First-principles data

r²SCAN gives CaAuF₅ in P-1, #2 (under biaxial strain of -1% in the (001) plane) a softest optical mode frequency at q = 0 (negative if unstable) of 43.95 cm⁻¹, a ⟨ε_∞⟩ of 2.283 and a long-wavelength refractive index n_∞ averaged over polarisation directions of 1.511.
HSE gives BeAg₂GeTe₃Se in P1, #1 (with the lattice vectors of BeAg₂SnTe₃Se) a theoretical bandgap of 1.18 eV.